When the substitutional-interstitial Mn-C pair (Mn on the Mo site) in Mo (#229) (108-site supercell, 1.85 Å apart, sharing 4 host neighbours, C beside 5 Mo) is calculated with r2SCAN meta-GGA (remark: the functionals find different magnetic states; this functional magnetizes the host in some of these cells, perhaps spuriously), the magnetic moment of Mn is 2.82 μB and the magnetic moment of C is 0.05 μB.
We ran optB86b-vdW on r2SCAN geometries on vacancy-assisted diffusion of substitutional Mn on Ti sites in Ti2CN (#141) (an ordered alloy) and found that its magnetic moment of Mn (at the transition state) is 1.68 μB.